Computed values

crystal, space group, system, theory, computed Kohn–Sham gap in the local-density approximation (LDA) [eV], observed
Zn2Si2BN5, P21, compare: mixture, DFT-LDA, 3.69, -
CuSTl, P4/nmm, compare: structure, DFT-LDA, 0.00, -
LaZnSb, P4/nmm, compare: mixture, DFT-LDA, 0.00, -
Zr5Al3B, P63/mcm, compare: mixture, DFT-LDA, 0.00, -
NiPdTe2, P-3m1, compare: elements, DFT-LDA, 0.00, -
half-Heusler BiNiY, -, compare: mixture, DFT-LDA, 0.21, -
Be5Pt, F-43m, compare: elements, DFT-LDA, 0.17, -
filled skutterudite CeFe4P12, -, compare: mixture, DFT-LDA, 0.45, "optical gap 0.23 eV (filled skutterudite, optical)"
Ir3Si, I4/mcm, compare: mixture, DFT-LDA, 0.00, -
Ba3MoO6, P2_1/c, compare: mixture, DFT-LDA, 2.22, -
B12Ce3Si2, Cmmm, compare: elements, DFT-LDA, 0.00, -
AsCoNb, Pnma, compare: mixture, DFT-LDA, 0.00, -
LiAl(SO4)2, P-4, compare: mixture, DFT-LDA, 5.88, -
AsRu2, Pnma, compare: mixture, DFT-LDA, 0.00, -